Simulation summary

Q: What does r²SCAN + spin-orbit coupling give for ScMnGa2 (space group Cmcm)?
A: The m$_{orb}$(Sc) for M ∥ a is -0.003 μB, the m$_{orb}$(Mn) for M ∥ a is 0.010 μB, the m$_{orb}$(Sc) for M ∥ c is -0.001 μB and the m$_{orb}$(Mn) for M ∥ c is 0.011 μB.

Q: What does r²SCAN + spin-orbit coupling give for LaCo$_2$Ge (space group P6$_3$/mmc, #194)?
A: The m$_{orb}$(La) for M ∥ c is -0.007 μB and the m$_{orb}$(La) for M ∥ a is -0.020 μB.

Q: What does r²SCAN with HSE06 band edges give for C on O's site in rock-salt BaO (space group Fm-3m) (remark: further charges may be stable)?
A: The no. of unpaired electrons for defect charge +2 is 2.

Task: estimate the r²SCAN result for Sr$_4$Cu$_3$Au (space group Pmm2, #25).
Answer: electric field gradient V$_{zz}$ at Au 15.6 ×10²¹ V/m², asymmetry parameter of the electric field gradient at Au 0.59, magnitude of e²qQ/h at the Au site 206 MHz and highest zero-field quadrupole resonance frequency of the Au nuclei 109 MHz